Calculated properties

| compound | space group | theory | result |
|---|---|---|---|
| GaMg2Ni | #194 | r2SCAN | nearest neighbours (Ni–Ga) 2.43 Å; nearest neighbours (Mg–Ni) 2.81 Å |
| As2Pd8Sb | #12 | r2SCAN | permittivity at 633 nm (ε1) -2.5; permittivity at 633 nm (ε2) 17 |
| Ca(AsF6)2 | I-42d | r2SCAN | field gradient Vzz (Ca) -0.16 ×10²¹ V/m²; field gradient's asymmetry (Ca) 0.00; quadrupole coupling size (Ca) 0.158 MHz; highest NQR line (Ca) 0.034 MHz; field gradient Vzz (As) 7.07 ×10²¹ V/m²; field gradient's asymmetry (As) 0.10 |
| CsNi2S3 | #164 | r2SCAN + SOC | valence spin splitting 0.00 meV; valence spin splitting coefficient α 0.00 eV Å; conduction spin splitting 0.00 meV; conduction spin splitting coefficient α 0.00 eV Å |
| AmBaKO4 | #107 | r2SCAN shifted to the HSE06 gap | refractive index at long wavelengths 2.00; electronic permittivity 3.98; refractive index at 589 nm 2.06; birefringence at long wavelengths 0.104; birefringence at 589 nm 0.102; Abbe number 20 |
| Ir2MnNi6 | #2 | r2SCAN | volume 11.8 Å³/atom |
| MnNi5Rh4 | #12 | r2SCAN | states at the Fermi level 1.09 per eV per atom |
| AuBr3H4N | #26 | r2SCAN+rVV10 | elastic constant (C44) 12.5 GPa; elastic constant (C55) 12.3 GPa; elastic constant (C66) 2.0 GPa |